DFT results

A nearest-neighbor Se_Si–Sn_Si pair in diamond cubic Si (spin state with total moment 0 μB for defect charge +2 and 1 μB for defect charge +1) was studied in HISS (remark: such values missed their lab check), where its FWHM at 0 K of the luminescence from electron capture by a centre of charge +2 equals 0.06 eV and its emission bandwidth at 0 K for hole capture by a center of charge +1 equals 0.07 eV. An Os_Ga center in zinc-blende GaAs (spin state with total moment 0 μB for defect charge +1 and 1 μB for defect charge 0) was studied in HISS (remark: such values missed their lab check), where its FWHM at 0 K of the luminescence from electron capture by a centre of charge +1 equals 0.13 eV and its emission bandwidth at 0 K for hole capture by a center of charge 0 equals 0.13 eV. A nearest-neighbor Ta_Hf–H_i pair in monoclinic HfO2 (total spin moment of 1 μB in the +1 charge state and 0 μB in the 0 charge state, with a metastable structure in the +1 charge state) was studied in DD-r²SCAN (remark: one charge is never the lowest (negative U); a lower electronic state was found; one vibration describes it poorly; the host also self-traps holes; such values missed their lab check), where its emission bandwidth at 0 K for hole capture by a center of charge 0 equals 0.54 eV. Within DD-r²SCAN, Mn on In's site in zinc-blende InP (F-43m) (net spin 4 μB at charge 0 and 5 μB at charge -1) (remark: depends on the cell's size; such values missed their lab check) is found to have a FWHM at 0 K of the luminescence from electron capture by a centre of charge 0 of 0.11 eV and an emission bandwidth at 0 K for hole capture by a center of charge -1 of 0.09 eV.